Calculated properties

crystal; space group; theory; interband imaginary permittivity ε″ at 0.5 eV; interband imaginary permittivity ε″ at 0.75 eV; interband imaginary permittivity ε″ at 1 eV; interband imaginary permittivity ε″ at 1.25 eV; interband imaginary permittivity ε″ at 1.5 eV; interband imaginary permittivity ε″ at 2 eV
Rh5Sb; Cmmm; r2SCAN; 112; 89; 74; 65; 47; 29